Calculated properties

The carbon monovacancy (V_C) in 4H-silicon carbide [P6<sub>3</sub>mc] (4H, hexagonal C site, charge state +2) was studied in r²SCAN + T-matrix (remark: not checked against measurements; the defect's scattering is probably a little low; a weak resonance can come from the cell's size; a lower structure may have been missed; this charge state may not be the stable one), where its phonon-scattering resonance frequency f<sub>res</sub> equals 5.7 THz.